With RPBE ΔSCF on r2SCAN+rVV10 geometries, we obtain for an N atom (bonded to H and 2 Si, and to Ta of the surface) of intact adsorbed SiMe3(NHSiMe3) on bare Ta(110) (coverage 0.81 per nm²) (remark: not checked against measurements) a core-level N 1s binding-energy shift (relative to N bonded to H and 2 Si in gaseous SiMe3(NHSiMe3), after adding the adsorbate-free surface's work function) of 0.49 eV. With PBEsol ΔSCF on r2SCAN+rVV10 geometries, we obtain for an N atom (in C4H13N2Si; bonded to 2 C and Si; accepting an H bond from O) of the adsorbed product of the step O-H* + SiH(NMe2)3 → O-SiH(NMe2)2* + HNMe2 on Ge(100)-(2×1):H,OH with one of each on every dimer and all OH along the same edge of the row (coverage = 0.78/nm2) (remark: not checked against measurements; the product may have lower forms) a N 1s CLS (ref.: N bonded to 2 C and Si in SiH(NMe2)3 gas) of -0.28 eV. Calculations on an N atom (bonded to 3 Si at 1.77 to 1.81 Å; 4.6 Å from the defect's centre; 5.2 Å into the amorphous Si3N4 from the other interface) at an N vacancy (charge 0; spin moment 1 μB; 6.2 Å into the amorphous Si3N4 from the interface) in a stack of SiO2 on the Si3N4 substrate with HSE06 ΔSCF (remark: atoms' shifts narrowly missed their lab check; one small model of the interface; the mean of any spin-split line) yield a N 1s BE shift vs. the same atom without the defect of 0.26 eV. With r2SCAN ΔSCF on r2SCAN+rVV10 geometries, we obtain for an N atom (bonded to 2 C and Ta) of intact adsorbed Ta(NtBu)(NEt2)3 on adsorbate-free Ru(0001) (coverage = 0.63/nm2) (remark: not checked against measurements) a core-level N 1s binding-energy shift (relative to N bonded to 2 C and Ta in gaseous Ta(NtBu)(NEt2)3, after adding the adsorbate-free surface's work function) of -0.06 eV, an initial-state part of the N 1s shift (relative to N bonded to 2 C and Ta in gaseous Ta(NtBu)(NEt2)3, after adding the adsorbate-free surface's work function) of 1.58 eV and a final-state (screening) part of the N 1s shift (relative to N bonded to 2 C and Ta in gaseous Ta(NtBu)(NEt2)3, after adding the adsorbate-free surface's work function) of -1.64 eV. With HSE06 ΔSCF on r2SCAN+rVV10 geometries, we obtain for an N atom (in a molecule with no bond to the surface; bonded to 2 H and N) of intact adsorbed N2H4 on SiO2(101) (α-cristobalite, OSiMe3: 2.4 nm⁻², OH: 2.4 nm⁻²) (coverage = 0.61/nm2) (remark: not checked against measurements; one of several forms of this termination) a N 1s BE shift (reference: N attached to N and 2 H in N2H4 vapor) of -1.29 eV. With PBEsol ΔSCF on r2SCAN geometries, we obtain for Zr on Hf's site next to interstitial N in monoclinic HfO2 (space group P21/c) (charge -1, on the O site with 3 Hf at 2.04 to 2.14 Å, atom: N with 1 O at 1.51 Å, 2 Hf at 2.11 to 2.20 Å and 1 Zr at 2.22 Å, part of the defect) (remark: such values missed their lab check) a N 1s core-level binding energy shift relative to substitutional N on the O site in charge state -1 of 2.04 eV. Calculations on an N atom (bonded to 2 C and Zr, and to Si of the surface; one of 3 alike) of intact adsorbed ZrCp(NMe2)3 on beta-Si3N4 (0001) (clean surface) (coverage = 0.67/nm2) with r2SCAN ΔSCF on r2SCAN+rVV10 geometries (remark: not checked against measurements; the surface is metastable, as it has a lower form; partly dissociated, with a bond stretched by over 18%) yield a ΔE_B(N 1s) referenced to the mean of 3 N atoms bonded to 2 C and Zr in gas-phase CpZr(NMe2)3 of 1.83 eV, an initial-state part of the N 1s shift (relative to N bonded to 2 C and Zr in gaseous ZrCp(NMe2)3, a mean over 3 such atoms) of 2.71 eV and a final-state (screening) part of the N 1s shift (relative to N bonded to 2 C and Zr in gaseous ZrCp(NMe2)3, a mean over 3 such atoms) of -0.88 eV. Calculations on an N atom (bonded to N and C, and to Si of the surface) of intact adsorbed benzotriazole on pristine CoSi2(111) terminated by a complete Si–Co–Si triple layer (coverage = 0.91/nm2) with r2SCAN ΔSCF on r2SCAN+rVV10 geometries (remark: not checked against measurements) yield a core-level N 1s binding-energy shift (relative to N bonded to N and C in gaseous benzotriazole, after adding the adsorbate-free surface's work function) of 0.12 eV, an initial-state part of the N 1s shift (relative to N bonded to N and C in gaseous benzotriazole, after adding the adsorbate-free surface's work function) of 3.37 eV and a final-state (screening) part of the N 1s shift (relative to N bonded to N and C in gaseous benzotriazole, after adding the adsorbate-free surface's work function) of -3.25 eV. Calculations on an N atom (bonded to 3 Si at 1.66 to 1.73 Å; 2.3 Å from the defect's centre; 3.9 Å into the amorphous Si3N4 from the interface at the N face (000-1) of GaN) at an N vacancy (charge -1; 4.0 Å into the amorphous Si3N4 from the interface at the N face (000-1) of GaN) in a stack of Si3N4/GaN (polar faces) with r2SCAN ΔSCF on HSE06 geometries (remark: atoms' shifts narrowly missed their lab check; one small model of the interface; a bond of the stack has broken; includes this model's interface dipole) yield a N 1s core-level shift relative to the mean binding energy inside defect-free GaN of -0.73 eV. With r2SCAN ΔSCF on r2SCAN+rVV10 geometries, we obtain for an N atom (in C12H29N3Ta; bonded to C and Ta) of the adsorbed product of the step O-H* + Ta(NtBu)(NEt2)3 → O-Ta(NtBu)(NEt2)2* + HNEt2 on hydroxylated monoclinic ZrO2(001), with 7.5 bridging OH per nm² (coverage 0.93 per nm²) (remark: not checked against measurements; the product may have lower forms) a core-level N 1s binding-energy shift (relative to N bonded to C and Ta in gaseous Ta(NtBu)(NEt2)3) of -0.29 eV, an initial-state part of the N 1s shift (relative to N bonded to C and Ta in gaseous Ta(NtBu)(NEt2)3) of 0.61 eV and a final-state (screening) part of the N 1s shift (relative to N bonded to C and Ta in gaseous Ta(NtBu)(NEt2)3) of -0.90 eV. With HSE06 ΔSCF on r2SCAN+rVV10 geometries, we obtain for an N atom (in C6H18N3Ti; bonded to 2 C and Ti; one of 2 alike) of the adsorbed product of the step Ti(NMe2)4 → Ti(NMe2)3* + NMe2* on bare GaAs(110) surface (coverage = 0.74/nm2) (remark: not checked against measurements; the product may have lower forms; less sure, as electrons probably drifted into a level that the hole pulls down) a N 1s binding energy shift relative to N bonded to 2 C and Ti in gas-phase TDMAT of 0.62 eV. With HSE06 ΔSCF on r2SCAN+rVV10 geometries, we obtain for an N atom (bonded to 2 C, and to Si of the surface) of intact adsorbed pyridine on bare 4H-SiC(11-20) (coverage 0.93 per nm²) (remark: not checked against measurements) a ΔE_B(N 1s) vs. N bonded to 2 C in the free pyridine molecule of -1.67 eV.